{"formula": "ZrAsO4", "sg": "Cm", "case": "at 600 K", "xc": "r2SCAN", "κ_L [W m⁻¹ K⁻¹]": 2.3, "k_L (no isotope scattering) [W m⁻¹ K⁻¹]": 2.3, "κ_L at 100 nm grain size [W m⁻¹ K⁻¹]": 2.0, "lattice thermal diffusivity α_L [mm²/s]": 0.92, "volumetric heat capacity at constant volume [MJ/(m³ K)]": 2.53, "heat-capacity-weighted anharmonic linewidth (% of frequency)": 5.6}
{"formula": "FeScIn2O6", "sg": "R3", "case": "absolute temperature 300 K", "xc": "r2SCAN+U", "a-axis phonon thermal conductivity κ_ph [W m⁻¹ K⁻¹]": 12, "LTC along the b-axis [W m⁻¹ K⁻¹]": 12, "lattice part of the thermal conductivity along c [W m⁻¹ K⁻¹]": 11}
{"formula": "AgFe2GaTe4", "sg": "I-42m", "case": "absolute temperature 300 K", "xc": "r2SCAN+rVV10", "κ_L [W m⁻¹ K⁻¹]": 3.8, "k_L (no isotope scattering) [W m⁻¹ K⁻¹]": 3.8, "κ_L at 100 nm grain size [W m⁻¹ K⁻¹]": 2.1, "lattice thermal diffusivity α_L [mm²/s]": 2.7, "volumetric heat capacity at constant volume [MJ/(m³ K)]": 1.39, "heat-capacity-weighted anharmonic linewidth (% of frequency)": 1.2}
{"formula": "Pt5Al3", "sg": "Pbam", "case": "absolute temperature 300 K", "xc": "r2SCAN", "remark": "metallic, and in good metals electrons carry most of the heat; the lattice part leaves out scattering by electrons, so may be too high", "a-axis phonon thermal conductivity κ_ph [W m⁻¹ K⁻¹]": 2.1, "LTC along the b-axis [W m⁻¹ K⁻¹]": 1.6, "lattice part of the thermal conductivity along c [W m⁻¹ K⁻¹]": 2.3}
{"formula": "DyPS4", "sg": "I41/acd", "case": "at 600 K", "xc": "r2SCAN", "a-axis phonon thermal conductivity κ_ph [W m⁻¹ K⁻¹]": 0.84, "LTC along the b-axis [W m⁻¹ K⁻¹]": 0.84, "lattice part of the thermal conductivity along c [W m⁻¹ K⁻¹]": 0.92}
{"formula": "Ba2CaGa2As4", "sg": "C2/m", "case": "absolute temperature 300 K", "xc": "r2SCAN+rVV10", "a-axis phonon thermal conductivity κ_ph [W m⁻¹ K⁻¹]": 1.5, "LTC along the b-axis [W m⁻¹ K⁻¹]": 3.0, "lattice part of the thermal conductivity along c [W m⁻¹ K⁻¹]": 1.4}
{"formula": "KPrPdO3", "sg": "C2/m", "case": "absolute temperature 300 K", "xc": "r2SCAN", "κ_L [W m⁻¹ K⁻¹]": 4.3, "k_L (no isotope scattering) [W m⁻¹ K⁻¹]": 4.3, "κ_L at 100 nm grain size [W m⁻¹ K⁻¹]": 2.9, "lattice thermal diffusivity α_L [mm²/s]": 1.9, "volumetric heat capacity at constant volume [MJ/(m³ K)]": 2.23, "heat-capacity-weighted anharmonic linewidth (% of frequency)": 3.8}
{"formula": "ordered Mg0.125Zn0.875O", "sg": "Cm", "case": "absolute temperature 300 K", "xc": "r2SCAN", "κ_L [W m⁻¹ K⁻¹]": 27, "k_L (no isotope scattering) [W m⁻¹ K⁻¹]": 29, "κ_L at 100 nm grain size [W m⁻¹ K⁻¹]": 12, "lattice thermal diffusivity α_L [mm²/s]": 9.8, "volumetric heat capacity at constant volume [MJ/(m³ K)]": 2.78, "heat-capacity-weighted anharmonic linewidth (% of frequency)": 0.91}
{"formula": "La13Gd3O24", "sg": "C2", "case": "absolute temperature 300 K", "xc": "r2SCAN", "κ_L [W m⁻¹ K⁻¹]": 6.0, "k_L (no isotope scattering) [W m⁻¹ K⁻¹]": 6.0, "κ_L at 100 nm grain size [W m⁻¹ K⁻¹]": 3.4, "lattice thermal diffusivity α_L [mm²/s]": 3.0, "volumetric heat capacity at constant volume [MJ/(m³ K)]": 2.00, "heat-capacity-weighted anharmonic linewidth (% of frequency)": 2.3}
{"formula": "CaFe3O(PO4)3", "sg": "P21/m", "case": "absolute temperature 300 K", "xc": "r2SCAN+U", "κ_L [W m⁻¹ K⁻¹]": 2.7, "k_L (no isotope scattering) [W m⁻¹ K⁻¹]": 2.7, "κ_L at 100 nm grain size [W m⁻¹ K⁻¹]": 2.2, "lattice thermal diffusivity α_L [mm²/s]": 1.2, "volumetric heat capacity at constant volume [MJ/(m³ K)]": 2.32, "heat-capacity-weighted anharmonic linewidth (% of frequency)": 2.6}
{"formula": "BaZnTe2O7", "sg": "Ama2", "case": "absolute temperature 600 K", "xc": "r2SCAN", "a-axis phonon thermal conductivity κ_ph [W m⁻¹ K⁻¹]": 2.6, "LTC along the b-axis [W m⁻¹ K⁻¹]": 1.0, "lattice part of the thermal conductivity along c [W m⁻¹ K⁻¹]": 1.9}
{"formula": "CoAsO4", "sg": "I41md", "case": "at 600 K", "xc": "r2SCAN+U", "κ_L [W m⁻¹ K⁻¹]": 16, "k_L (no isotope scattering) [W m⁻¹ K⁻¹]": 16, "κ_L at 100 nm grain size [W m⁻¹ K⁻¹]": 11, "lattice thermal diffusivity α_L [mm²/s]": 3.8, "volumetric heat capacity at constant volume [MJ/(m³ K)]": 4.10, "heat-capacity-weighted anharmonic linewidth (% of frequency)": 1.5}